Calculated properties

a mean-field microkinetic model on rev-vdW-DF2 (worse than guessing on published processes) run on thermal ABC-type ALD of RhAl (A = Rh(CH₂CHCH₂)₃, B = Al(CH₃)₂Cl, C = H₂) on Al/Rh-terminated RhAl(110), doses: 10 Pa for 2 s then 100 Pa for 10 s then 100 Pa for 10 s, with 5 s purges (remark: this model missed its lab check; the model has no sink for the precursor's carbon, so any that stays limits growth; by-products leave only because the model's crowding weakens their binding; self-limited growth) finished: net growth per cycle (GPC) of Al at 300 °C = 1.2 atoms/nm², net growth per cycle (GPC) of Rh at 300 °C = 1.2 atoms/nm²
PBE0-D3(BJ)//ωB97X-D3(BJ) run on vapor-phase ligand metathesis of MoCl₄ with AlH₃ giving MoHCl₃ and AlH₂Cl (remark: not checked against measurements) finished: molar reaction enthalpy ΔrH at T = 298 K = -55.5 kJ/mol
r2SCAN run on amorphous Ga-Zn oxide (Ga:Zn = 1:1), O atom (neighbours Ga at 1.81 Å (which has 4 O), Ga at 1.85 Å (3 O), Ga at 1.92 Å (5 O); 3.21 Å from the defect) at an O vacancy (charge +1; the missing O was bonded to 2 Ga and 2 Zn; nearest metals Ga at 1.7 Å, Zn at 2.0 Å, Ga at 2.5 Å, Zn at 2.7 Å and Zn at 2.9 Å) (remark: a learned potential made the glass; this form is never the stable one in HSE06) finished: s-orbital spin population in the atom's PAW sphere = 0.003 electrons, p contribution to the atom's net spin in its projector augmented-wave (PAW) sphere = 0.044 electrons
r2SCAN run on amorphous InGaZnO_x (In/Ga/Zn molar ratio 1/1/2), O atom (bonded to 1 In, 1 Ga and 2 Zn; to 1 In and 3 Zn without the defect; 3.96 Å from the defect) at an O vacancy (charge +2; the missing O was bonded to 2 Ga and 1 Zn; nearest metals Ga at 1.7 Å, Zn at 1.9 Å, Ga at 1.9 Å, Zn at 3.3 Å and In at 3.3 Å) (remark: not checked against measurements; a learned potential made the glass; the structure isn't a minimum in HSE06; includes a lasting rearrangement of the glass; without the cell's charged background, about 0.2 eV higher per unit of positive charge; with the core hole its sign may differ) finished: initial-state O 1s core-level binding energy shift relative to the O average in the defect-free film = 0.12 eV, initial-state O 1s core-level binding energy shift relative to the same atom in the defect-free structure = 0.47 eV
ωB97M-V without VV10//ωB97X-D3(BJ) run on gaseous In(NEtMe)2, name: bis(ethylmethylamido)indium (remark: not checked against measurements) finished: mean electronic polarisability at zero frequency = 22.5 Å^3
r2SCAN run on Ga₂O₃ with an amorphous structure, O atom (bonded to 3 Ga; 2.39 Å from the defect) at interstitial H (charge -1; as H on metal; nearest metals Ga at 1.5 Å, Ga at 2.9 Å, Ga at 2.9 Å, Ga at 3.0 Å and Ga at 3.3 Å) (remark: not checked against measurements; a learned potential made the glass; usually not the lowest form at this charge; without the cell's charged background, about 0.2 eV higher per unit of positive charge; with the core hole its sign may differ) finished: initial-state O 1s core-level binding energy shift relative to the O average in the defect-free film = -0.25 eV, initial-state O 1s core-level binding energy shift relative to the same atom in the defect-free structure = -0.12 eV
HSE06 run on rutile TiO₂, copper replacing titanium, charge 0, spin 3/2, about C1 symmetry, nucleus: O with 1 Cu at 1.97 Å and 2 Ti at 2.14 to 2.17 Å, 1.97 Å from the atom with the most spin (remark: a lower, rearranged state exists) finished: ¹⁷O HFC principal value Aii (lowest in magnitude) = -5.48 MHz, ¹⁷O principal hyperfine coupling constant (middle by magnitude) = 22.6 MHz, ¹⁷O principal hyperfine coupling constant (largest in magnitude) = -111 MHz, core-polarization contribution to the ¹⁷O isotropic hyperfine coupling constant = 45.7 MHz
HSE06 run on an N dangling bond (backed by two Ga and one Al) near the interface of Si3N4 on the polar faces of Al0.25Ga0.75N, 1.0 Å into the Al0.25Ga0.75N from interface 2, the N face, (000-1), of Al0.25Ga0.75N against Si3N4 (remark: one site in one model; a metastable level; the defect moves or rebonds away from this site; a nearby site is lower; a lower state of another sort isn't counted; this method failed its lab check on Si and SiC) finished: (0/-1) charge transition level above the VBM of amorphous Si₃N₄ = 0.59 eV, depth of the (0/-1) defect level below the conduction band edge of amorphous Si₃N₄ = 3.86 eV
LDA on r2SCAN+rVV10 geometries run on Y_Al at the 180° domain wall parallel to (21-30) in hexagonal wurtzite AlN, IDB*, kink density 1 per 2.5 cells, wall displacement via kink migration, charge 0, wall coverage one defect per 123 Å² (remark: not checked against measurements) finished: energy of attraction between the defect and the domain wall (negative if they repel) = 0.105 eV, magnitude of the energy change of the defect from one domain to the other = 0.000 eV
scalar-relativistic Hartree-Fock run on isolated Na⁰–Ca⁰ atom pair, lowest-lying state found, measured from the free-atom dissociation limit (remark: not checked against measurements) finished: two-body interaction energy at 0.125 Å separation = 11020.7 eV, two-body interaction energy at 0.15 Å separation = 8057.5 eV, two-body interaction energy at 0.2 Å separation = 4662.6 eV, two-body interaction energy at 0.25 Å separation = 2924.9 eV, two-body interaction energy at 0.3 Å separation = 1968.5 eV, two-body interaction energy at 0.35 Å separation = 1407.1 eV
HSE06 + Boltzmann transport with a constant mean free path run on Heusler Cu₂ZrAl, at the r2SCAN equilibrium geometry (remark: the same calculation in r2SCAN missed its lab check) finished: Hall carrier concentration nH at 295 K (from the magnitude of the mean RH) = 3.41 ×10²² cm⁻³, μH/λ at 295 K (mean free path λ in nm) = 1.47 cm2/V·s
ωB97X-D3(BJ) run on gaseous CaCl2⁺, doublet, cation of: calcium dichloride finished: harmonic wave number ν̃ of vibration 1 of 3 in order of increasing energy = 230 cm-1, harmonic wave number ν̃ of vibration 2 of 3 in order of increasing energy = 269 cm-1, harmonic wave number ν̃ of vibration 3 of 3 in order of increasing energy = 394 cm-1
r2SCAN+rVV10 run on one Ni atom on free-standing monolayer 1H-MoSe2 with one Mo vacancy, where it lands finished: Ni Bader charge = 0.39 e, Hirshfeld spin moment of Ni = 0.00 μB, net spin moment = 0 μB, shortest Ni-Se distance = 2.32 Å, shortest Ni-Mo distance = 2.88 Å
r2SCAN ΔSCF on HSE06 geometries run on SiO2 on Si(001) (model 3), O atom (bonded to 2 Si at 1.62 to 1.63 Å with an angle of 148°; 3.0 Å from the defect's centre; 1.1 Å into the amorphous SiO2 from the interface) at a Si dangling bond (backed by three Si, a model of the Pb1 centre) with added F (charge 0; 0.2 Å into the Si from the interface) in a stack (remark: atoms' shifts narrowly missed their lab check; one small model of the interface) finished: ΔBE(O 1s) vs. the interior mean of defect-free amorphous SiO₂ = -0.73 eV
transition-state theory with Eckart tunneling on ωB97M-V//ωB97X-D3(BJ) run on vapor-phase SiCl₂ insertion into a bond of MoO₂I₂ producing MoO₂(SiCl₂I)I (remark: this method missed its lab check on rates; a lower saddle may exist; overstated, as the saddle lies below the reactants; may be far slower at low pressure) finished: log₁₀ of the rate coefficient in cm³ molecule⁻¹ s⁻¹ at 100 °C in the high-pressure limit = -9.6, log₁₀ of the rate coefficient in cm³ molecule⁻¹ s⁻¹ at 200 °C in the high-pressure limit = -9.6, log₁₀ of the rate coefficient in cm³ molecule⁻¹ s⁻¹ at 300 °C in the high-pressure limit = -10.1, log₁₀ of the rate coefficient in cm³ molecule⁻¹ s⁻¹ at 400 °C in the high-pressure limit = -10.9
a collision-limit estimate on r2SCAN-D4//PBE0-D3(BJ) run on gas-phase reaction SiF3(NHMe) → SiF3 + NHMe (remark: not checked against measurements) finished: upper limit of log10 k∞ (k∞ in s⁻¹) at 200 °C = -29.2, upper limit of log10 k∞ (k∞ in s⁻¹) at 300 °C = -20.8, upper limit of log10 k∞ (k∞ in s⁻¹) at 400 °C = -15.0
ωB97X-D3(BJ) run on the reactant complex of the gas-phase protolysis Pt(acac)2 + HCl → Pt(acac)Cl + Hacac, singlet; Hacac: acetylacetone (enol), acac: acetylacetonate finished: entropy difference ΔS vs. free reactants (298 K, 1 bar) = -103.2 J/(mol K), sum of Hirshfeld atomic charges Σq over the fragment from reactant 1 = 0.07 e
r2SCAN run on amorphous InGaZnO_x (In/Ga/Zn molar ratio 3/2/1), O atom (bonded to 3 In and 1 Zn; to 3 In without the defect; 2.90 Å from the defect) at an O vacancy (charge 0; the missing O was bonded to 3 In and 1 Ga; nearest metals In at 1.4 Å, Ga at 2.1 Å, In at 2.3 Å, In at 2.6 Å and Zn at 3.3 Å) (remark: not checked against measurements; a learned potential made the glass; it may ionize in a larger cell; with the core hole its sign may differ) finished: initial-state O 1s core-level binding energy shift relative to the O average in the defect-free film = 0.03 eV, initial-state O 1s core-level binding energy shift relative to the same atom in the defect-free structure = 0.17 eV
HSE06 run on bixbyite In₂O₃, iron replacing indium, ground-state configuration in each charge state (remark: not checked against measurements) finished: Ω_rel at q = 0 = -6.8 Å^3
r2SCAN run on an O vacancy in a stack of amorphous SiO2 between Mo(110) electrodes with 1.8 more O per nm², 6.1 Å from the electrode's outer plane at interface 2, in the amorphous SiO2, at a site bonded to 2 Si, 8.9×10¹³ per cm² (remark: one site in one model) finished: charge state at the electrode Fermi level = 0.00 e, electrons donated by the defect to the electrode (Bader) = -0.03, shortest Si-Si distance across the vacancy = 2.33 Å
HSE06 run on C in Fd-3m, B on C's site next to a vacancy of C, charge 0, spin 1/2, about Cs symmetry, nucleus: B with 3 C at 1.55 Å, part of the defect, 2.69 Å from the atom with the most spin (remark: may be spin-contaminated) finished: boron-11 quadrupole coupling constant (QCC) = 5.11 MHz, EFG asymmetry parameter η = 0.02, net unpaired spin inside the atomic Voronoi polyhedron = -0.011 electrons, s-orbital spin population in the atom's PAW sphere = -0.001 electrons, l = 1 component of the spin population in the atom's PAW sphere = -0.009 electrons
r2SCAN-D4//ωB97X-D3(BJ) run on gas-phase dissociation Al(MeCp)Me2 → AlMe2 + MeCp (remark: not checked against measurements) finished: BDE(0 K) = 3.16 eV
transition-state theory on r2SCAN+rVV10 run on amorphous-phase Si₂N₂O, reaction Si-N + NH3 → Si-NH2 + H-N of one molecule with one Si-N bond, single typical site: bond length 1.75 Å, Si under attack with 4 N neighbors, departing N with 3 Si neighbors and angles to the bond of 90° and 151° (remark: not checked against measurements; a learned potential made the glass; other bonds change too; may be several orders of magnitude too high; the highest of 2 saddles; leaves out any barrier to the bond's final parting; no tunnelling or back reaction) finished: decadic logarithm of the rate in s⁻¹, normalised per bond, with the dissolved molecules in equilibrium with 1 bar of gas at 25 °C = -45.7
rev-vdW-DF2 run on Ru(dmbd) adsorbed on Ru(10-15), dmbd: 2,3-dimethylbutadiene finished: net Bader charge of the adsorbate = -0.26 e, Δφ on adsorption at 1.35 nm² per adsorbate = -0.71 eV, highest adsorbate normal-mode frequency (harmonic approximation) = 3050 cm-1